When the reaction Ge2H6(g) → Ge2H5* + H* (dissociative adsorption) at the two atoms of the upper terrace's last dimer (bare Si and bare Si) on otherwise H-passivated Si(001)-2×1 surface with rebonded SB steps (4.73 nm² slab cell) is calculated with r2SCAN+rVV10, the d(Ge–Si) at the TS (bond formed) is 3.07 Å, the d(H–Si) at the TS (bond formed) is 1.60 Å, the transition-state interatomic distance of the Ge–H bond broken in the reaction is 1.79 Å and the lower bound on the imaginary mode frequency at the first-order saddle point is 126 cm-1.